Simulation summary

At the LDA level, BaP4S (P21/m, no. 11) shows a depth of absorption at 30.4 nm by TDDFT of 140.6 nm, a depth of absorption at 58.4 nm by TDDFT of 14.0 nm, a reflectance at 30.4 nm by TDDFT of 0.32 %, a reflectance at 58.4 nm by TDDFT of 9.5 % and a depth of absorption at 30.4 nm over that at 58.4 nm of 10.0.